Calculated properties

According to r2SCAN+rVV10 with HSE06 band edges, PtSTe on MoSeS (remark: this method failed a lab check: barrier for holes) has a valence-band edge of the bottom layer above that of the top layer of -1.18 eV.